Simulation summary

Within r2SCAN meta-GGA, Mo interstitial in hydrogenated amorphous silicon (a-Si:H, 10 at.% H) (for q = +1, averaged over cells with only the lowest-energy site of each counted) (remark: this method missed its lab check; a learned potential made the glass; charge or spin leaves the guest in some cells) is found to have a distance from Mo to its nearest atom of 2.04 Å.
Within r2SCAN meta-GGA, interstitial Mo at the Lomer edge dislocation in Si in Fd-3m (Burgers vector 1/2⟨110⟩, line along ⟨110⟩, glide plane (001), core structure: 5/7 ring, one defect per 15.4 Å of line) (remark: the crystal between the cell's cores is strongly sheared) is found to have a distance from Mo to its nearest atom (in the bulk, charge 0) of 2.44 Å, a Löwdin charge of Mo (in the bulk, charge 0) of 0.10 e and a relaxation volume (in the bulk, charge 0) of 3.0 Å³.
Within r2SCAN meta-GGA, an added Mo atom in a-GeO2 (for q = +1, averaged over cells with only the lowest-energy site of each counted) (remark: this method missed its lab check; a learned potential made the glass) is found to have a distance from Mo to its nearest atom of 1.81 Å.
an extra Mo atom in H-free amorphous silicon oxycarbide with 9% C (for q = +3, averaged over cells with only the lowest-energy site of each counted) was studied in r2SCAN meta-GGA (remark: this method missed its lab check; the glass is a bond-switching model), where its distance from Mo to its nearest atom equals 2.07 Å.